Computed values

According to PBEsol, neutral antisite Ti on the Pd sublattice in TiPdPb (No. 216) (24-site supercell, all Δμ = 0 relative to the elemental phases) has a ΔEf of 3.1 eV. According to r2SCAN, Ti4CoCu3 (No. 107) has a formation energy per atom of -0.1 eV per atom. According to PBEsol, a neutral P vacancy defect in Ge3P4 (No. 215) (28-atom supercell) has a calculated energy separation between the highest filled and lowest empty states of 0.000 eV. At the AM05 level, a neutral Ir vacancy in MgFeIr2 (P4/mmm) (32-atom cell, from the pure elements) (remark: doubtful: it includes the strain energy of another functional's geometry) shows a ΔEf of 2.1 eV. According to r2SCAN, TiPtSO3 (No. 8) has a N(E) within ~0.4 eV of EF of 0.258 states/eV per atom. According to r2SCAN+rVV10+SOC, Pb incorporated on the Sr sublattice (site 2 of 2) in Sr5Cu2O8 (No. 139) (1-in-15 replacement) has a calculated largest gap near EF of 0.400 eV and a calculated energy separation between the highest filled and lowest empty states of 0.400 eV. According to r2SCAN, a (001) film of TiPtAu (≈8-Å-thick layer with the outermost Au substituted by Cu, indices in the ordered crystal's lattice basis) has a N(E) within ~0.2 eV of EF of 0.965 states/eV per atom. At the HISS level, RbMgRhCl6 (P312) (remark: doubtful) shows an electron effective mass of 5.21 m_e. At the SevenNet-0 (machine-learned potential) level, Zr5MnSb2 (No. 140) (remark: without LO-TO splitting) shows a maximum zone-center phonon frequency (no LO-TO splitting) of 208 cm⁻¹. At the rSCAN level, Zr3Ti3Ir2 (R32) shows a N(E) within ~0.4 eV of EF of 1.153 states/eV per atom. According to r2SCAN+D3(BJ), Sc incorporated on the La sublattice (site 1 of 2) in triclinic La2W2O9 (1-in-4 replacement) has a substitution energy of 2.2 eV. According to SOGGA, a neutral In vacancy defect (5-fold site) in CaPt2In7 (No. 139) (30-site supercell, all Δμ = 0 relative to the elemental phases) (remark: doubtful: it includes the strain energy of another functional's geometry) has a ΔEf of 1.6 eV. At the PBEsol level, a neutral C vacancy defect (next to 6 Hf) in Hf2Zr2C3O (No. 166) (32-site supercell, all Δμ = 0 relative to the elemental phases) shows a ΔEf of 1.4 eV. At the PBEsol level, Ag incorporated on the Cu sublattice in Ba2Pd6CuP (No. 166) (1-in-4 replacement) shows a N(E) within ~0.4 eV of EF of 0.398 states/eV per atom. According to r2SCAN, a neutral Ga vacancy defect in BaGa2B2O7 (No. 63) (24-atom supercell) has an average outward relaxation of the first-neighbor shell around the defect of 0.114 angstrom and a largest displacement of a host atom of 0.158 angstrom. According to HSE06, a neutral H interstitial defect in Sr4SnO6 (No. 167) (44-atom supercell) has a calculated largest gap near EF of 4.457 eV and a calculated energy separation between the highest filled and lowest empty states of 0.000 eV.